Simulation summary

MACE-MPA-0 (machine-learned potential) run on Nb4WSi3 (I4/mcm) finished: formation enthalpy = -0.6 eV/atom
SevenNet-l3i5 (machine-learned potential) run on Li2SOH2 (Pmn2_1) (remark: doubtful: it relaxed to a cell whose proportions differ from the given one's by over 8%) finished: formation enthalpy = -1.1 eV/atom
MACE-MPA-0 (machine-learned potential) run on Ir4As4TeSe3 (R3) finished: formation enthalpy = -0.5 eV/atom
N12 run on Hf4Ni4Bi3Sb (Fmm2) (remark: doubtful: it includes the strain energy of another functional's geometry) finished: formation enthalpy = -0.4 eV/atom
rev-vdW-DF2 run on HfTaTi2Se8 (C2/m), isolated sheet, 1 layer thick finished: formation enthalpy = -1.0 eV/atom
r2SCAN+SOC run on HfZr3Nb (P-1) (remark: doubtful: it includes the strain energy of another functional's geometry) finished: formation enthalpy = 0.1 eV/atom
HSE06 hybrid DFT run on Ag3In2GaSe6 (C2/m) (remark: doubtful: it includes the strain energy of another functional's geometry) finished: formation enthalpy = -0.4 eV/atom
MACE-MPA-0 (machine-learned potential) run on Sn11Si (C2) finished: formation enthalpy = 0.1 eV/atom
TM run on CoRh3Pt2Al8 (Cm) (remark: doubtful: it includes the strain energy of another functional's geometry) finished: formation enthalpy = -0.8 eV/atom
DFT (PBEsol) run on Ga4B2As5Sb (P3m1) finished: formation enthalpy = 0.0 eV/atom
DFT (PBEsol) run on RbAg3Se2 (C2/m) finished: formation enthalpy = -0.4 eV/atom
r2SCAN+D3(BJ) run on NbTe3 (P21/m) finished: formation enthalpy = -0.4 eV/atom
r2SCAN meta-GGA run on ScTaN2O (Ima2) (remark: doubtful: it includes the strain energy of another functional's geometry) finished: formation enthalpy = -2.1 eV/atom
PET-OMat-S (machine-learned potential) run on Fe2Co3Pt2 (C2/m) finished: formation enthalpy = -0.1 eV/atom
vdW-DF-cx run on MgS (P4_2/mnm) (remark: doubtful: it includes the strain energy of another functional's geometry) finished: formation enthalpy = -1.5 eV/atom; vs measured: MgS (Fm-3m): formation enthalpy = -347 kJ/mol (298 K)
DFT (PBEsol) run on PbSi4 (Imm2) finished: formation enthalpy = 0.2 eV/atom
PET-OMat-S (machine-learned potential) run on FeCo3B4 (Cmc2_1) finished: formation enthalpy = -0.4 eV/atom
r2SCAN+D3(BJ) run on TaMoS3Se (Cm) finished: formation enthalpy = -1.1 eV/atom
DFT (PBEsol) run on Ag2In4AsPTe4 (C222) (remark: doubtful: it relaxed to a cell whose proportions differ from the given one's by over 8%) finished: formation enthalpy = -0.2 eV/atom
r2SCAN meta-GGA run on Ba2Ag3PdZn4 (C222) finished: formation enthalpy = -0.3 eV/atom
HSE06 hybrid DFT run on In3P2As (Pmn2_1) finished: formation enthalpy = -0.3 eV/atom
PET-MAD-S 1.6 (machine-learned potential) run on Li2RaSnSe4 (I-42m) finished: formation enthalpy = -1.3 eV/atom
r2SCAN meta-GGA run on BaSr3SnS5 (Cm) finished: formation enthalpy = -2.0 eV/atom
DFT (PBEsol) run on NbFe4B2 (Cmmm) finished: formation enthalpy = -0.4 eV/atom